First-principles data

PBEsol ΔSCF on r2SCAN+rVV10 geometries run on O-precovered Ru(0001) (0.25 ML, hcp sites, 2×2), surface Ru atom (bonded to O and 9 Ru, and to B of the adsorbate; 1.1 Å below the adsorbate-free surface's top heavy atom) beside intact adsorbed BH3, coverage = 0.99/nm2 (remark: its lab check passed, but had no case like this; at best metastable, as a reacted form is lower) finished: Ru 3d5/2 core-electron binding energy (CEBE) from EF on a scale anchored to one measured line = 279.94 eV, Ru 3d5/2 CLS relative to the substrate component = -0.05 eV